| crystal | space group | case | method | remark | result |
|---|---|---|---|---|---|
| breaking of the Si–N bond by two molecules of aqueous HF in a Si(NH₂)₂F-NHSiH₃ cluster representing silicon nitride | - | with 3 extra water molecules treated explicitly, 1 mol L⁻¹ preassembled etchant, via an associative pathway | PBE0-D3(BJ)/SMD//B3LYP-D4 | this method missed its lab check | ΔG of the reactant complex vs. separated reactants (25 °C) -1.8 kJ/mol; Gibbs free energy of the first transition state (Si-F bond formation and H transfer) relative to the separated reactants at 25 °C 14.5 kJ/mol; Gibbs energy change from the separated reactants to the first intermediate (adduct) at 25 °C -40.7 kJ/mol; TS2 free energy referenced to the free reactants (H-transfer step, T = 25 °C) -38.1 kJ/mol; Gibbs free energy of the second intermediate (adduct) relative to the separated reactants at 25 °C -56.2 kJ/mol; Gibbs energy of the third reaction intermediate (adduct) minus the summed Gibbs energies of the individual reactants at 25 °C -105.9 kJ/mol |
| single Mg atom on freestanding pristine monolayer 1T-HfS₂ | - | - | RPBE on r2SCAN+rVV10 geometries | not checked against measurements; may not be converged | cross-layer diffusion barrier starting at the landing site 3.55 eV |
| wurtzite gallium nitride | P6₃mc | Si-H pair (Si_Ga–Hᵢ), charge 0, Cs symmetry, local vibrational mode: the highest of 11, mainly a stretch of Si-H | r²SCAN | - | deuterium isotopic shift Δν in the harmonic approximation (D substituted for the defect H) -498.1 cm⁻¹; harmonic H/D frequency ratio with the defect's H replaced by D 1.393 |
| hexagonal GaN (P63mc) with Zn substituting for 6.25% of the Ga atoms (2.7×10²¹ cm⁻³) | - | periodically repeated neutral dopants, lattice constants fixed at the undoped r2SCAN values, no SOC | r²SCAN | not checked against measurements | projection of the CBM state onto Zn 1.4 %; conduction band edge spin splitting (minority minus majority) 0.016 eV |
| Mo(CO)₆ adsorbed on dehydrated a-SiO₂ with strained, exposed Si sites and a free OH density of 1.4 nm⁻² | - | molecular adsorption, coverage 0.69 nm⁻² | HSE06-D3//r2SCAN+rVV10 | the same calculation in r2SCAN+rVV10 missed its lab check; one small patch, and a learned potential made the glass; the surface is metastable, as it has a lower form | adsorption energy E_ads (negative = exothermic) -0.77 eV |
| diamond cubic silicon | Fd-3m | substitutional Cr, spin state with total moment 2 μB for defect charge 0 and 3 μB for defect charge -1 | r²SCAN | may be a broken-symmetry spin state; one charge would lose its carrier to a band | generalized coordinate change ΔQ, charge states 0/-1 2.16 amu^½ Å; largest single-atom relaxation between charge states 0 and -1 0.17 angstrom |
| cubic gallium phosphide | - | substitutional Ge impurity at the P site | DD-RSH-CAM | this method missed its lab check on levels | zero-phonon line energy E_ZPL for capture of an electron by the defect with charge 0 1.80 eV; reorganisation energy λ for electron capture by a centre of charge 0 0.25 eV; average phonon energy for electron capture in charge state 0 32 meV; lower bound on the HR factor for electron capture at charge 0 7.7; classical barrier for nonradiative electron capture in the 0 charge state 2.39 eV; peak emission energy E_em for electron capture at charge 0 (if radiative) 1.55 eV |
| reaction H₂SO₄ + Si(OH)(NHSiH₃)₃ → SiH₃(NH₂) + Si(OH)(NHSiH₃)₂(OS(O)₂(OH)) in water | - | pure water as a continuum only, non-dissociated solutes at 1 mol/L | ωB97M-V/SMD//B3LYP-D4 | checked against only a few measurements | change in Gibbs energy on reaction at 25 °C -54.1 kJ/mol; electronic reaction energy ΔE -62.9 kJ/mol |